Calculated properties

Mn4VTi5 in P4/mmm was studied in r2SCAN meta-GGA, where its μ_V equals -1.73 μ_B.
Zn2Au3Li3 in Immm was studied in r2SCAN meta-GGA, where its average Li Bader charge equals 0.86 e, its average Au Bader charge equals -1.01 e and its average Zn Bader charge equals 0.22 e.
LiTcO4·3H2O in P63mc was studied in r²SCAN+rVV10, where its bulk elastic modulus equals 29 GPa.
Within r²SCAN+rVV10, Ca2Ge2Sb in P4/mbm is found to have a N_3d(E_F) of Ca in states/(eV·Ca atom) of 0.14, a N_4s(E_F) of Ge in states/(eV·Ge atom) of 0.029, a N_4p(E_F) of Ge in states/(eV·Ge atom) of 0.23, a N_5s(E_F) of Sb in states/(eV·Sb atom) of 0.049 and a N_5p(E_F) of Sb in states/(eV·Sb atom) of 0.20.
Within r2SCAN meta-GGA, ZrSc4Y in Amm2 is found to have a worst-axis ρ_0λ of 55.9 ×10⁻¹⁶ Ω m².
Within r²SCAN+U, Li3Mn2FeO6 in C2/m is found to have a formation energy relative to the convex hull of 43 meV per atom and a volumetric mass density of 4.29 g cm⁻³.
Zn3Pd4La2Ge in P-4m2 was studied in r2SCAN meta-GGA, where its principal component of the electric field gradient at the lanthanum site equals 3.00 ×10²¹ V/m², its EFG asymmetry parameter η at the La site equals 0.37, its magnitude of C_Q(La) equals 14.9 MHz, its highest pure quadrupole resonance frequency of lanthanum equals 3.16 MHz, its principal component of the electric field gradient at the germanium site equals -2.16 ×10²¹ V/m² and its EFG asymmetry parameter η at the Ge site equals 0.00.
Within r2SCAN meta-GGA, Rh3Ni in P4/mmm is found to have a Drude plasma energy ħΩ_p of 6.25 eV, an rms Fermi velocity ⟨v_F²⟩^(1/2) of 4.03 ×10⁵ m/s, a product of resistivity and mean free path of 5.44 ×10⁻¹⁶ Ω m², an ω_p,min of 4.86 eV, a maximum Drude plasma frequency of 6.84 eV and a product of bulk resistivity and mean free path (ρ_0λ) along the optimal axis of 4.49 ×10⁻¹⁶ Ω m².
TiMnO3 in Cmcm was studied in r²SCAN+U, where its electron effective mass along [001] equals 1.3 m_0 and its effective electron mass in the a direction equals 1.3 m_0.
Pd2MgSi2 in Fmmm was studied in r2SCAN meta-GGA, where its worst-axis ρ_0λ equals 17.0 ×10⁻¹⁶ Ω m².
Np3SmK4O12 in P-1 was studied in r²SCAN+U, where its enthalpy of formation equals -2.94 eV atom⁻¹.
Within r2SCAN meta-GGA, Mg2BiLi3O6 in C2/m is found to have a formation energy relative to the convex hull of 0.0 meV per atom, a cohesion energy of 4.40 eV atom⁻¹, a volumetric mass density of 5.21 g cm⁻³ and an E_form (SOC) of -2.074 eV atom⁻¹.
The 119Sn Mössbauer spectrum of Sn3PdSr3Ge2 in P-62m was studied in r2SCAN meta-GGA, where its Sn isomer shift relative to CaSnO3 or SnO2 equals 2.24 mm/s, its quadrupolar splitting for Sn equals 1.16 mm/s, its principal component of the electric field gradient at the tin site equals -13.8 ×10²¹ V/m² and its EFG asymmetry parameter η at the Sn site equals 0.27.
RhPTe in P21/c was studied in r2SCAN meta-GGA, where its atomic volume equals 19.3 Å3/atom.
Ni6MgAs4 in P-6m2 was studied in r2SCAN meta-GGA, where its CIELAB lightness L* equals 73, its CIELAB a* equals 3, its color parameter b* equals 2 and its CIELAB chroma C* equals 4.
Within r2SCAN meta-GGA, Al2Pd8Zr in C2/m is found to have a Fermi-level density of states of 0.43 per eV per atom.
Within r2SCAN meta-GGA, Sn2NbTi3 in Cmmm is found to have an enthalpy of formation of -0.35 eV atom⁻¹.
Within r²SCAN+U, Ti4VP6O24 in R-3 is found to have a C11 of 243 GPa, a C12 of 104 GPa, a C13 of 70.0 GPa, a C33 of 141 GPa, a C44 of 58.5 GPa and a C14 of -4.5 GPa.
Within r²SCAN+U+rVV10, Co5NiMgO12 in P1 is found to have an effective mass of electrons of 16.00 m_0.
AuPt3Ni2 in P4/mmm was studied in r2SCAN meta-GGA, where its average QTAIM atomic volume of Ni equals 9.7 Å^3, its average QTAIM atomic volume of Pt equals 16.6 Å^3 and its average QTAIM atomic volume of Au equals 16.3 Å^3.
TiVGe in P4/nmm was studied in r2SCAN meta-GGA, where its atomic volume equals 15.0 Å3/atom.
Na2Gd2MgSi4O12F2 in P21/c was studied in r2SCAN meta-GGA, where its valence-band hole effective mass at an angle of 6° to the reciprocal axis a* equals 4.3 m_0, its effective mass of holes at 6° to the c-axis equals 8.0 m_0 and its hole effective mass along the b axis equals 21 m_0.
CuAgSbO4 in Imma was studied in r²SCAN shifted to the HSE06 gap, where its calculated absorption onset energy minus bandgap equals 0.23 eV, its optical absorption edge at 10 μm⁻¹ (direct transitions only) equals 2.39 eV, its α_dir(589 nm) equals 1.6 per μm and its ideal solar cell efficiency for a 0.5 μm thick absorber with direct absorption only equals 19.2 %.
Al4Pt5Pd4 in I4/m was studied in r2SCAN meta-GGA, where its average QTAIM atomic volume of Pd equals 17.5 Å^3, its average QTAIM atomic volume of Pt equals 19.9 Å^3 and its average QTAIM atomic volume of Al equals 5.1 Å^3.
Within r2SCAN meta-GGA, Sn2Ga in R-3m is found to have a minimum Ga–Sn interatomic distance of 2.80 Å.
Cr2NiCsO8 in P-1 was studied in r²SCAN+U, where its T_CW equals 0.13 K.
Within r2SCAN meta-GGA, VTiS2 in Pmma is found to have a principal component of the electric field gradient at the titanium site of -3.59 ×10²¹ V/m², an EFG asymmetry parameter η at the Ti site of 0.83, a magnitude of C_Q(Ti) of 21.4 MHz, a highest pure quadrupole resonance frequency of titanium of 4.25 MHz, a principal component of the electric field gradient at the vanadium site of 1.54 ×10²¹ V/m² and an EFG asymmetry parameter η at the V site of 0.26.
Within r2SCAN meta-GGA, Al4Fe8Y in I4/mmm is found to have an average QTAIM atomic volume of Y of 14.5 Å^3, an average QTAIM atomic volume of Fe of 15.2 Å^3 and an average QTAIM atomic volume of Al of 11.4 Å^3.
Y4AlTe in Pnma was studied in r2SCAN meta-GGA, where its atomic volume equals 29.2 Å3/atom.
Within r2SCAN meta-GGA, Ba5(O2)(PO4)3 in P63/m is found to have a barium 5p occupation number per atom of 5.9, a VBM-referenced center of mass of the occupied Ba 5p partial DOS of -11.28 eV, a phosphorus 3p occupation number per atom of 1.1, a VBM-referenced center of mass of the occupied P 3p partial DOS of -5.50 eV, an oxygen 2p occupation number per atom of 5.0 and a VBM-referenced center of mass of the occupied O 2p partial DOS of -3.38 eV.
In experiments on TiRb2Cl4 (phase not stated), the formation enthalpy is -353.5 kcal/mol. TiRb2Cl4 in I4/mmm was studied in r²SCAN+U+rVV10, where its enthalpy of formation equals -2.11 eV atom⁻¹.
Within r2SCAN meta-GGA, SnGa3Au4Ca2 in P-4m2 is found to have a R at λ = 450 nm of 54 %, a R at λ = 550 nm of 67 %, a R at λ = 633 nm of 68 % and a R at λ = 650 nm of 69 %.